According to r2SCAN ΔSCF on r2SCAN+rVV10 geometries, a surface Ir atom (bonded to 9 Ir, and to Cl of the adsorbate; 1.2 Å below the adsorbate-free surface's top heavy atom; one of 2 alike) beside intact adsorbed SnCl4 on (2×2)-O_fcc/Ir(111) at θ_O = 0.25 (areal coverage of 0.98 per square nanometer) (remark: its lab check passed, but had no case like this; at best metastable, as a reacted form is lower) has a binding energy of the Ir 4f7/2 photoemission line (zero at the Fermi level, calibrated using one measured line) of 60.48 eV, an Ir 4f7/2 CLS relative to the substrate component of -0.33 eV, an initial-state contribution to the Ir 4f7/2 core-level shift relative to the substrate peak of -0.40 eV and a final-state component of the Ir 4f7/2 CLS (referenced to the substrate line) of 0.07 eV.